Computed values

formula, system, method, remark, result
hexagonal ZnO (P63mc) in which Al substitutes for 1.39% of the Zn (dopant concentration 5.9×10²⁰ cm⁻³), "periodically repeated neutral dopants, lattice constants fixed at the undoped r2SCAN values, no SOC", TASK on r²SCAN geometries, not checked against measurements, electron Fermi energy referenced to the conduction band edge 0.786 eV
P-site-doped InP (F-43m) with 6.1×10²⁰ Se atoms per cm³ (3.12% of that sublattice), "periodic impurity array (q = 0), undoped r2SCAN+rVV10 latt. params., w/o SOC", TASK on r²SCAN geometries, not checked against measurements, "EF − EC (rigid-band approximation, undoped host at the same electron concentration) 0.734 eV; g(EF) of the undoped host in the rigid-band model at equal electron concentration 4e+21 per eV per cm³"
InGaZnO4 in the R3m structure with 25% Zr occupancy of the In positions (dopant density 3.1×10²¹ cm⁻³), "layered Ga/Zn ordering, periodically repeated neutral impurities, r2SCAN lattice of the pure host crystal, spin-orbit coupling not included", LAK on r²SCAN geometries, not checked against measurements; the Fermi level is uncertain, electron Fermi energy referenced to the conduction band edge 1.742 eV
InAs (F-43m) with Se on 3.7% of the As sites (6.6×10²⁰ cm⁻³), "periodic array of neutral dopants, at the undoped r2SCAN+rVV10 lattice, no spin-orbit coupling", LAK on r²SCAN geometries, not checked against measurements; the sampled k-points may miss some valleys, electron Fermi energy referenced to the conduction band edge 1.227 eV
β-Ga2O3 (space group C2/m) doped with 9.5×10²⁰ cm⁻³ Sn substituting for 2.5% of the Ga, "ordered array of neutral impurities, 6 nearest-neighbor O, pure host's r2SCAN lattice, spin-orbit coupling neglected", LAK on r²SCAN geometries, not checked against measurements, electron Fermi energy referenced to the conduction band edge 1.016 eV
"ZnO:Zr (P63mc, [Zr] = 2.6×10²¹ cm⁻³, 6.25% of Zn sites)", "periodically repeated neutral dopants, lattice constants fixed at the undoped r2SCAN values, no SOC", r2SCAN, not checked against measurements, electron Fermi energy referenced to the conduction band edge 2.280 eV
3C-SiC (F-43m) containing 1.8×10²¹ cm⁻³ of substitutional As_C (3.7% of the C sublattice), "periodically repeated neutral dopants, lattice constants fixed at the undoped r2SCAN values, no SOC", HSE06 on r²SCAN geometries, not checked against measurements, electron Fermi energy referenced to the conduction band edge 0.712 eV
bismuth-doped germanium (Fd-3m) with a substitutional dopant concentration of 6.8×10²⁰ cm⁻³ (1.56 at.%), "periodically repeated neutral dopants, lattice constants fixed at the undoped r2SCAN values, no SOC, L-point conduction band edge", r2SCAN, not checked against measurements; the sampled k-points may miss some valleys, electron Fermi energy referenced to the conduction band edge 0.404 eV
InGaZnO4 in the R3m structure with 25% Sn occupancy of the Ga positions (dopant density 3.1×10²¹ cm⁻³), "layered Ga/Zn ordering, periodically repeated neutral impurities, r2SCAN lattice of the pure host crystal, spin-orbit coupling not included", TASK on r²SCAN geometries, not checked against measurements; the Fermi level is uncertain, electron Fermi energy referenced to the conduction band edge 1.741 eV
"ZnO:H (P63mc, [H] = 1.2×10²¹ cm⁻³, 2.78% of O sites)", "without spin-orbit coupling, r2SCAN cell size and shape kept as before doping, periodically spaced neutral dopants, local point group 3m", TASK on r²SCAN geometries, "not checked against measurements; another form is close in energy, and other methods may prefer it", electron Fermi energy referenced to the conduction band edge 0.924 eV
3C-SiC (F-43m) containing 1.5×10²¹ cm⁻³ of substitutional Sb_Si (3.12% of the Si sublattice), "periodically repeated neutral dopants, lattice constants fixed at the undoped r2SCAN values, no SOC", HSE06 on r²SCAN geometries, not checked against measurements, "Fermi level position above the CBM (pristine host, same electron density, compensating jellium) 0.668 eV"
"P-doped 4H-SiC (P6₃mc, 3.0×10²¹ cm⁻³, 6.25% of Si sites substituted)", "ordered array of neutral impurities on quasi-cubic (k) sites, 4 nearest-neighbor C, pure host's r2SCAN lattice, local symmetry 3m, spin-orbit coupling neglected", HSE06 on r²SCAN geometries, "not checked against measurements; another form is close in energy, and other methods may prefer it; the Fermi level is uncertain", electron Fermi energy referenced to the conduction band edge 0.421 eV
Ge (Fd-3m) with Te on 3.12% of the Ge sites (1.4×10²¹ cm⁻³), "periodic array of neutral dopants, at the undoped r2SCAN lattice, no spin-orbit coupling, conduction band edge taken at L", TASK on r²SCAN geometries, not checked against measurements; the band is ill-defined at some k-points; the sampled k-points may miss some valleys, electron Fermi energy referenced to the conduction band edge 0.581 eV
GaAs (F-43m) with Sn on 3.12% of the Ga sites (6.9×10²⁰ cm⁻³), "periodic array of neutral dopants, at the undoped r2SCAN lattice, no spin-orbit coupling", r2SCAN, not checked against measurements; the sampled k-points may miss some valleys, electron Fermi energy referenced to the conduction band edge 0.713 eV
InGaZnO4 in the R3m structure with 25% Ce occupancy of the Ga positions (dopant density 3.1×10²¹ cm⁻³), "layered Ga/Zn ordering, periodically repeated neutral impurities, r2SCAN lattice of the pure host crystal, spin-orbit coupling not included", LAK on r²SCAN geometries, "not checked against measurements; the band is ill-defined, so it's taken as rigid; dopant states pin the Fermi level, so the carrier count is an estimate", electron Fermi energy referenced to the conduction band edge 0.669 eV
Si-site-doped SiGe (F-43m) with 2.2×10²⁰ Bi atoms per cm³ (0.926% of that sublattice), "ordered alloy supercell, periodic charge-neutral doping, pristine r2SCAN lattice constants, SOC not included", r2SCAN, not checked against measurements, "EF − EC (rigid-band approximation, undoped host at the same electron concentration) 0.105 eV; g(EF) of the undoped host in the rigid-band model at equal electron concentration 3.1e+21 per eV per cm³"